DFT results

Q: What does r2SCAN ΔSCF give for a Sc atom occupying a Zn lattice site (Sc_Zn) in zinc-blende ZnSe (charge +1, atom: Se with 3 Zn at 2.50 Å and 1 Sc at 2.56 Å, 2.6 Å from the defect) (remark: such values missed their lab check, which had only other elements)?
A: The Se 3d core-level binding energy shift from the defect-free crystal is 0.44 eV, the initial-state term of ΔEB(Se 3d) (defective minus perfect crystal) is 0.40 eV and the screening contribution to the Se 3d binding-energy shift with respect to the pristine crystal is 0.04 eV.

Task: estimate the PBEsol ΔSCF on r2SCAN geometries result for a vacancy of W next to interstitial H in 2H-WSe2 in P63/mmc (2H polytype, at the measured lattice, charge +1, atom: Se with 1 H at 1.49 Å and 2 W at 2.56 Å, 1.5 Å from the defect) (remark: such values missed their lab check, which had only other elements; the ground state's spin is unsure; less sure, as charge may have moved towards the hole).
Answer: Se 3d core-level binding energy shift from the defect-free crystal 0.81 eV

Q: What does r2SCAN ΔSCF give for a substitutional Pt dopant next to a substitutional Se dopant (Pt_Si–Se_Si) in diamond cubic elemental silicon (charge +2, atom: Se with 3 Si at 2.44 to 2.46 Å and 1 Pt at 2.52 Å, part of the defect) (remark: such values missed their lab check, which had only other elements; one k-point can split like atoms by about 0.3 eV; less sure, as charge may have moved towards the hole)?
A: The Se 3d BE shift referenced to the selenium-on-silicon defect with charge 0 is 0.96 eV and the Se 3d XPS shift due to final-state effects (referenced to selenium substituting for silicon in the 0 charge state) is 0.18 eV.